Computed values

the reaction Zn(C2H5)* + H* → Zn* + C2H6* on Ru(0001) precovered with 11.8 O per nm² (in-plane cell area 1.02 nm²) was studied in RPBE//rev-vdW-DF2 (remark: this method puts whole depositions too far uphill), where its ΔE_rxn (species adsorbed separately) equals 0.13 eV.